Computed values

| Formula | Functional | Remark | Result |
|---|---|---|---|
| a-SiO2/a-HfO2 interface with Nb–Ta oxide interlayer (cation ratio 50:50) | r2SCAN meta-GGA | a learned potential made the glass | threshold shift -0.201 V; added thickness 3.36 Å; energy per cation from its crystalline oxide 0.111 eV |
| monolayer α-In2Se3 (octahedral In down) on Pd(111) | r2SCAN+rVV10 with HSE06 band edges | the sheet didn't stay whole; this method failed a lab check: a barrier's change between two contacts, against spectra | electron barrier -0.173 eV; hole barrier 1.71 eV |
| Ge2Sb2Te5(0001) (P-3m1) on a Bi2O2Se(103) (I4/mmm) substrate | r2SCAN+rVV10 | - | work of separation 0.392 J/m²; shortest distance across 3.17 Å; interface dipole -0.0173 eV |
| Fm-3m Co2FeSi(110) on Ia-3 Pr2O3(110) | r2SCAN+rVV10 with HSE06 band edges | this method failed a lab check: a barrier's change between two metals on one substrate; 4f levels left out | electron barrier 2.10 eV; hole barrier 2.95 eV |
| Fe2O3(0001) (R-3c) on AlPO4(0001) (P3121) | r2SCAN+rVV10 with HSE06 band edges | - | valence offset (film less substrate) 1.70 eV; conduction offset (film less substrate) -2.70 eV |
| Ta(100)/1L BiOCl contact | r2SCAN+rVV10 | - | unrelaxed work of separation 0.834 J/m²; spacing 2.39 Å; work function of the contact 3.74 eV; change of vacuum level on adding the sheet 0.327 eV |
| ZrO2/Pb3Ir interface | r2SCAN meta-GGA | a learned potential made the glass | work function of the parted electrode 3.87 eV; unrelaxed work of separation 0.216 J/m² |
| Bi4Se3(0001) (R-3m) on an Ir2P(111) (Fm-3m) substrate | r2SCAN+rVV10 | - | work of separation 1.41 J/m²; shortest distance across 2.42 Å; contact potential 0.326 eV |